Task: estimate the PBEsol result for intermetallic V10CoNi in C2/m (remark: doubtful: the cell and its end members may not have kept one structure).
Answer: enthalpy of mixing ΔH_mix from the Cmmm end members V5Co and V5Ni 1.952 meV atom⁻¹